DFT results

VMnAl2(110) surface (space group F-43m, cubic), 8.3 Å thick film; LDA (remark: doubtful); net magnetic moment: 0.22 μB/atom
Cd2Hg2SSe3(11-20) surface (space group P3m1, trigonal), 8.6 Å thick film; HISS; computed band gap: 2.29 eV
Y2MnSnO6 (space group R3, rhombohedral); DD-r2SCANH; computed widest gap near the Fermi level: 3.927 eV; computed gap between filled and empty levels: 3.927 eV; largest spin moment on one atom: 4.583 μB
beta-TeO3, Te-site Ir (Ir_Te), 1 out of 8; HSE06; lattice constant a: 4.940 Å; lattice constant c: 13.00 Å; mean distance from the doped site to its 6 nearest neighbours: 1.909 Å; change in volume per atom: -0.314 %
InAl4P5 (space group Cm), Mg substituting for In, 1 in 5; r²SCAN; computed widest gap near the Fermi level: 1.801 eV; computed gap between filled and empty levels: 0.000 eV
K2Li2SSe (space group P4mm), neutral Li vacancy, 24-atom cell; AM05; net spin moment of the cell: 0.980 μB; largest spin moment on one atom: 0.242 μB
Pt3Cu4 (space group R3, rhombohedral), neutral Cu vacancy (V_Cu) (site 1 of 2), 28-atom supercell, Pt-rich conditions; MACE-MPA-0 (machine-learned potential); formation energy: 1.04 eV
Ti3MoCo2, (101) film, about 9 Å thick ({310} on the underlying cubic axes); PBEsol+DMFT; largest lasting moment of a d shell in the paramagnet: 0.306 μB; largest instantaneous moment of a d shell: 1.783 μB; mass enhancement of the quasiparticles: 1.306
Ba3Mg2In7 (space group C2/m, monoclinic), neutral In vacancy (V_In) (6-fold site), supercell size: 36 atoms; HSE06; density of states within about 0.4 eV of the Fermi level: 0.410 states/eV per atom
Cd2Zn2SeTe3 (space group P-4m2, tetragonal), Te-site Cl (Cl_Te) (next to 2 Cd and 2 Zn), 1 out of 12; PBEsol; substitution energy: 0.37 eV
Sr2Zn2In5Ga (space group Amm2); r²SCAN; density of states within about 0.4 eV of the Fermi level: 0.281 states/eV per atom; energy of mixing from SrZnIn3 and SrZnGa3 in the I4mm structure: -0.581 meV/atom
RhPtCu2 (space group R3m), (11-20) surface, 4.0 Å film; HSE12 (remark: doubtful: it includes the strain energy of another functional's geometry); surface energy: 1.88 J/m2
vacancy-ordered double perovskite Rb2HfCl6(111) surface (space group Fm-3m, cubic), 5.8 Å thick film; r²SCAN; ionization energy: 7.29 eV
LaYMo2N6 (space group Pm, monoclinic); r²SCAN (remark: doubtful); hole mass (harmonic mean over directions): 0.977 m_e
Ti8C2N3 (space group C2/m, monoclinic); r²SCAN; computed band gap: 0.00 eV
Sr3PdGa3 (space group P-1), neutral Sr vacancy (next to 5 Ga and 3 Pd), 28-atom cell, from the pure elements; PBEsol; formation energy: 2.22 eV
HgP2(100) surface (space group Pna21, orthorhombic), 14.7 Å thick film; HSE06; ionization energy: 5.12 eV
Ag2GeS3 (space group Imm2, orthorhombic); r²SCAN; formation energy: -0.28 eV/atom; vs measured: Ag2GeS3 (Cmc21): formation enthalpy = -198 kJ/mol, or -0.342 eV/atom (298 K, EMF)
V2NiAu (space group P4/mmm, tetragonal), neutral vanadium antisite on the Ni site, supercell size: 32 atoms; PBEsol (remark: doubtful); net spin moment of the cell: 0.455 μB
Bi2Sb2S3Te3 (space group Pm, monoclinic); r2SCAN+D3(BJ); lattice constant a: 7.164 Å; lattice constant b: 4.139 Å; lattice constant c: 10.48 Å; density: 6.284 g/cm³; mean distance to the nearest neighbour: 2.791 Å; β of the conventional cell: 104.1 °
Ca2Pt3AlSi4 (space group C222, orthorhombic), Pt-site Pd (Pd_Pt) (4-fold site), 1 out of 9; OFR2 (remark: doubtful: it includes the strain energy of another functional's geometry); substitution energy: 0.38 eV
Zn2Hg3SeTe4 (space group C2, monoclinic); TPSS (remark: doubtful: it includes the strain energy of another functional's geometry); formation energy: -0.25 eV/atom
Fr2PdAs (space group Amm2, orthorhombic); r2SCAN-L; density of states within about 0.4 eV of the Fermi level: 0.575 states/eV per atom
Rh2CoRu5Ni4 (space group Cm, monoclinic); r²SCAN; density: 11.10 g/cm³; mean distance to the nearest neighbour: 2.550 Å; lattice constant a: 5.279 Å; lattice constant b: 8.409 Å; lattice constant c: 6.899 Å; β of the conventional cell: 101.0 °